Simulation summary

molybdenum chromium platinum nitride (Mo2CrPtN) (space group P4/mmm), neutral Pt vacancy, 30-atom cell, μi = μi(pure element) by r2SCAN+rVV10 (remark: doubtful: it includes the strain energy of another functional's geometry) => E_f 2.8 eV
Ca3Mg2In3 (space group Immm), (010) surface, 4.9 Å film by DFT (LDA) (remark: doubtful: it includes the strain energy of another functional's geometry) => surface energy per unit area 0.7 J/m^2
intermetallic Sc4ZnPt7 (space group C2), large pair separation by DFT-r2SCAN => DOS near EF (about ±0.4 eV) 0.315 states/eV per atom
intermetallic Sc3Ru2Al (space group P4/mmm), (101) surface plane, 12.3 Å thin film by HISS (remark: doubtful: it includes the strain energy of another functional's geometry) => surface energy per unit area 2.2 J/m^2
HfZrTaTiO8 (space group P2) by DFT-PBEsol => computed band gap 0.0 eV
Ba2Si3O8 (space group P21/c), (001) surface, 13.9 Å film by DFT-r2SCAN => surface energy per unit area 1.2 J/m^2
TaRuCo (space group P63/mmc), neutral Ta vacancy, 36-atom cell by DFT-r2SCAN => DOS near EF (about ±0.4 eV) 0.767 states/eV per atom, spin polarization near the Fermi level -21.77 %, total spin magnetic moment of the cell 6.973 μ_B, largest atomic spin magnetic moment 1.631 μ_B
vanadium tungsten nitride (VWN2) (space group P3m1), neutral W vacancy (site 1 of 3), 48-atom cell, μi = μi(pure element) by DFT-r2SCAN => E_f 0.8 eV
manganese boride (Mn3B2) (space group P4/mbm) by DFT-r2SCAN => net magnetization 1.1 μB/atom
intermetallic HfTaAl4 (space group F-43m), neutral Al vacancy, 24-atom cell, μi = μi(pure element) by DFT (LDA) (remark: doubtful: it includes the strain energy of another functional's geometry) => E_f 0.6 eV
Ba2CdSb2 (space group Cmc21), neutral Ba interstitial, 30-atom cell, from the pure elements by DFT (LDA) (remark: doubtful: it includes the strain energy of another functional's geometry) => E_f 0.4 eV
intermetallic Au2Cu3InSn6 (space group R-3), neutral In antisite on the Au site, 24 atoms/cell by DFT-r2SCAN => DOS near EF (about ±0.4 eV) 0.370 states/eV per atom
MoSi2-type Au2Al, (100) surface plane, 11.7 Å thin film by DFT (LDA) (remark: doubtful: it includes the strain energy of another functional's geometry) => surface energy per unit area 1.5 J/m^2
TaTe2H (space group R3m), Br dopant on a Te site (site 2 of 2), 1 in every 32 substituted by rVV10 (remark: doubtful) => energy of substitution 0.3 eV
Sc3PdNi2 (space group P4/mmm), (110) surface, 9.0 Å film by DFT-HSE06 => E_vac − EF 3.5 eV
intermetallic Zn2Ga2Al3 (space group P-1), neutral Ga vacancy, 28-atom cell, μi = μi(pure element) by DFT-PBEsol => E_f 0.4 eV
nickel silicide (Ni5Si2) (space group Cccm) by r2SCAN-L => computed band gap 0.0 eV
calcium lanthanum cobalt germanide (CaLaCo4Ge4) (space group P4/mmm), (101) surface plane, 3.7 Å thin film by DFT-HSE06 => computed band gap 0.0 eV
intermetallic YbPdPb (space group P-62m), (10-10) surface plane, 6.8 Å thin film by DFT-PBEsol => E_vac − EF 3.4 eV
CsTlZn2Sb2 (space group P-3m1), neutral Zn vacancy, 24-atom cell by DFT-r2SCAN => average outward breathing displacement of the defect's nearest neighbours -0.049 Å, greatest distance moved by any host atom 0.167 Å
intermetallic Ru2RhAl3 (space group P-3m1), (10-10) surface plane, 14.6 Å thin film by mBEEF => E_vac − EF 4.5 eV
magnesium indium chloride (MgInCl3) (space group Pm-3m), Se dopant on a Cl site, 1 in every 24 substituted by DFT-r2SCAN (remark: doubtful: the cell's symmetry or starting geometry may have kept it from a lower structure) => computed maximum gap around the Fermi energy 3.099 eV, computed HOMO-LUMO gap 0.000 eV
Y2Sc3InN6 (space group C2), neutral Sc vacancy (site 2 of 3), 36-atom cell, from the pure elements by PET-OMat-S (machine-learned potential) => E_f 8.5 eV
Ti5WGe2Si2 (space group Cmmm), (100) surface plane, 3.5 Å thin film by DFT-r2SCAN => DOS near EF (about ±0.2 eV) 1.122 states/eV per atom